With a collision-limit estimate on ωB97M(2)//PBE0-D3(BJ), we obtain for the gas-phase reaction IrCl4 → IrCl3 + Cl (remark: not checked against measurements; a ground state's spin is unsure) a log10 of an upper bound on the high-pressure rate constant in s⁻¹ (200 °C) of -7.1, a log10 of an upper bound on the high-pressure rate constant in s⁻¹ (300 °C) of -2.9 and a log10 of an upper bound on the high-pressure rate constant in s⁻¹ (400 °C) of 0.0.
Calculations on the gas-phase reaction InH3 → InH2 + H with a collision-limit estimate on PBE0-D3(BJ) (remark: not checked against measurements) yield a log10 of an upper bound on the high-pressure rate constant in s⁻¹ (200 °C) of -14.9, a log10 of an upper bound on the high-pressure rate constant in s⁻¹ (300 °C) of -9.4 and a log10 of an upper bound on the high-pressure rate constant in s⁻¹ (400 °C) of -5.5.